formula	space group	method	remark	formation energy referenced to the F-43m phases of MgAuGa and MgAuAl [meV atom⁻¹]
Mg4Au4AlGa3	P-43m	SCAN	doubtful: it includes the strain energy of another functional's geometry	-1.206